Computed values

r²SCAN run on calcium magnesium beryllium hydride (CaMgBe2H8) (P-3) finished: enthalpy of formation = -0.31 eV per atom
r²SCAN run on SnTa2O6 (C2/c) finished: mh* (43° from a*) = 0.56 m0, mh at 43° to [001] = 2.0 m0, hole effective mass along b = 5.7 m0
r²SCAN run on Sn3Pd2RhScY2 (Amm2) finished: density of states at the Fermi level = 0.38 per eV per atom
r2SCAN+rVV10 run on La2AsN (P2/c) finished: enthalpy of formation = -1.58 eV per atom
r²SCAN run on TiCaTeO6 (P312) finished: n(O 2p) per atom summed over filled states = 5.0, oxygen 2p band centre (filled states only, valence band top at zero) = -1.91 eV
r²SCAN run on TiNb3V8 (P3m1) finished: cell volume per atom = 14.9 Å^3/atom
r²SCAN run on Zr3PdPt2Zn2Al (Amm2) finished: electric field gradient Vzz at Pd = 5.10 ×10²¹ V/m², η of the EFG at Pd = 0.79, magnitude of the Pd quadrupole coupling constant = 81.4 MHz, highest Pd NQR frequency = 22.3 MHz, electric field gradient Vzz at Zn = 1.80 ×10²¹ V/m², η of the EFG at Zn = 0.82
r2SCAN+U run on calcium yttrium vanadium oxide (CaYV2O6) (Pc) finished: total magnetic moment per atom = 0.00 μ_B/atom
r²SCAN run on ZnB9N (R-3m) finished: electron band mass = 0.29 m0
HSE run on KO8 (P1) finished: calculated band gap Eg = 0.79 eV
r2SCAN+U run on rubidium uranium chloride (RbUCl4) (C2/c) finished: total magnetic moment per atom = 0.50 μ_B/atom
r²SCAN run on manganese boride (Mn23B6) (Fm-3m) finished: enthalpy of formation = -0.15 eV per atom
r2SCAN+rVV10 run on Cs2SeI (I4/mmm) finished: calculated band gap Eg = 1.55 eV
r2SCAN+U run on Ge3MoF9 (Cc) finished: electron band mass = 1.70 m0
r²SCAN run on ZnCuBa2O2Se2 (P3m1) finished: cell volume per atom = 22.6 Å^3/atom
r2SCAN+rVV10 run on C14H12B2O4 (P2_1/c) finished: splitting of the top two valence bands = 0.00 eV
r²SCAN run on Ba-Rh-Pt-Sn compound BaRhPtSn2 (P4/nmm) finished: total magnetic moment per atom = 0.02 μ_B/atom
r²SCAN run on Hf-Pd-Au compound HfPd6Au2 (P4_2/mnm) finished: lightness in the CIE L*a*b* color space = 78, redness (a*) = 2, CIELAB yellow-blue coordinate b* = 3, colour coordinate C* (CIELAB) = 4
r²SCAN run on scandium hafnium nitride (Sc2Hf3N4) (P-3m1) finished: avg. Bader vol. (Sc) = 8.9 Å³, avg. Bader vol. (Hf) = 14.4 Å³, avg. Bader vol. (N) = 13.1 Å³
r2SCAN+U run on EuMnC2O6 (R-3) finished: total magnetic moment per atom = 0.20 μ_B/atom
r²SCAN run on Y-Mg compound YMg11 (I4_1/amd) finished: density of states at the Fermi level = 0.36 per eV per atom
r2SCAN+rVV10 run on C4H10CaN8O6 (P-1) finished: elastic stiffness constant C45 = -10.1 GPa, elastic stiffness constant C46 = 5.9 GPa, elastic stiffness constant C56 = -1.3 GPa
r²SCAN run on niobium gallium silicide (Nb3GaSi) (Cmmm) finished: density of states at the Fermi level = 0.35 per eV per atom
r²SCAN run on RhSbSe (Pca2_1) finished: elastic stiffness constant C11 = 250 GPa, elastic stiffness constant C12 = 58.0 GPa, elastic stiffness constant C13 = 59.3 GPa, elastic stiffness constant C22 = 253 GPa, elastic stiffness constant C23 = 56.8 GPa, elastic stiffness constant C33 = 252 GPa
r²SCAN run on Mg-In-Ga compound Mg8InGa5 (I-4) finished: cell volume per atom = 20.8 Å^3/atom
r2SCAN with spin–orbit coupling run on scandium titanium tantalum oxide (ScTiTaO6) (P4_2nm) finished: spin splitting of the valence band = 0.00 meV, CB spin splitting = 30 meV
r²SCAN run on lanthanum aluminum germanide (LaAlGe) (P6_3/mmc) finished: interband contribution to ε2 at 3 eV = 12, interband contribution to ε2 at 5 eV = 7.8
r²SCAN run on La2FeGa6 (Fm-3m) finished: n(Ga 4s) per atom summed over filled states = 1.1, mean energy of the filled gallium 4s states measured from the Fermi level = -6.20 eV, n(Ga 4p) per atom summed over filled states = 2.0, mean energy of the filled gallium 4p states measured from the Fermi level = -2.95 eV
r²SCAN run on Sr-Au-Ga compound Sr2AuGa3 (Pmm2) finished: cell volume per atom = 25.6 Å^3/atom
r²SCAN run on rubidium thiobarbiturate (RbC4O2N2H3S) (C2/m) finished: G-modulus = 6.9 GPa, Young's modulus = 18.4 GPa, ν = 0.33, crystal density = 2.25 g/cm^3, modulus of hydrostatic compression = 14.0 GPa, universal anisotropy index A^U = 18
r2SCAN with spin–orbit coupling run on LTON (LaTiO2N) (I2_12_12_1) finished: spin splitting of the valence band = 14 meV, CB spin splitting = 6 meV, CB spin-splitting coefficient α = 0.14 eV Å
r2SCAN+rVV10 shifted to the HSE06 gap run on C12H14Cl2I4N2Pb (P2_1/c) finished: refractive index extrapolated to infinite wavelength = 1.99, ε∞ = 3.98, real refractive index (589 nm) = 2.10, birefringence Δn at long wavelengths = 0.187, birefringence value (Δn) at λ = 589 nm = 0.197, Abbe number (νd) = 11